Simulation summary

r2SCAN run on AcHf2N3 in P-3m1, face: (0 1 2) finished: E_surf of the energetically most favourable (012) termination = 1.20 J m⁻², (012) work function for the energetically most favorable termination = 2.42 eV